When C14H9IN4O2 (P-1) is calculated with r2SCAN+rVV10, the number of 2p electrons per nitrogen atom in filled states is 2.8, the mean energy of the filled nitrogen 2p states measured from the valence band edge is -5.42 eV, the number of 5p electrons per iodine atom in filled states is 4.9 and the mean energy of the filled iodine 5p states measured from the valence band edge is -1.39 eV.
When Cr3Cs2F12Li (R-3m) is calculated with r2SCAN+U, the electron band mass is 3.90 mₑ.
When HfSe5 (Cmcm) is calculated with r2SCAN+rVV10, the position of the reflectivity dip is 700 nm and the reflectance at the dip minimum is 41 %.
When C6H14N8O10S (C2/c) is calculated with r2SCAN+rVV10, the electron effective mass m_e* along the b direction is 4.2 mₑ and the m_e* at 11° from the (100) plane normal is 36 mₑ.
When Ti3Ta2Ge3 (P63/mcm) is calculated with DFT-r2SCAN, the Ti–Ge nearest-neighbor distance is 2.57 Å and the smallest tantalum–tantalum separation d_min is 2.65 Å.
We ran DFT-r2SCAN on Zn2InAs2 (P-3m1) and found that its electric field gradient (EFG) V_zz at zinc nuclei is 1.56 ×10²¹ V/m², its electric field gradient asymmetry η at the zinc nucleus is 0.00, its magnitude of e²qQ/h at the Zn site is 4.59 MHz, its highest Zn NQR frequency is 1.38 MHz, its electric field gradient (EFG) V_zz at indium nuclei is 0.43 ×10²¹ V/m² and its electric field gradient asymmetry η at the indium nucleus is 0.00.
We ran DFT-r2SCAN on Mg2Rh2Ti (Cmmm) and found that its R(450 nm) is 53 %, its R(550 nm) is 53 %, its R(633 nm) is 55 % and its R(650 nm) is 55 %.
When CsK2Te6 (C2/m) is calculated with r2SCAN+rVV10, the formation enthalpy is -0.68 eV per atom.
We ran r2SCAN+rVV10 on BiSe3Sn2Y6 (C2/m) and found that its ρλ along the worst axis is 40.3 ×10⁻¹⁶ Ω m².
We ran r2SCAN+rVV10 on tin thiohypodiphosphate (R-3) and found that its band gap pressure coefficient is -70.4 meV/GPa, its calculated hydrostatic deformation potential of the gap (dE_g/dlnV) is 1.44 eV, its calculated rate of change of the minimum vertical gap with the natural logarithm of volume is 3.35 eV and its bulk modulus −V(∂P/∂V) is 20.5 GPa.
When PdS4Se2V2 (C2/m) is calculated with r2SCAN+rVV10, the shear elastic modulus is 24.4 GPa, the elastic modulus (E) is 62.2 GPa, the Poisson's ratio is 0.27, the density ρ is 4.94 g/cm^3, the bulk modulus −V(∂P/∂V) is 37.3 GPa and the universal anisotropy index (5G_V/G_R + K_V/K_R − 6) is 3.0.
We ran DFT-r2SCAN on Ag2InTeSe4 (I-4m2) and found that its ε_2^inter(3 eV) is 11 and its ε_2^inter(5 eV) is 7.5.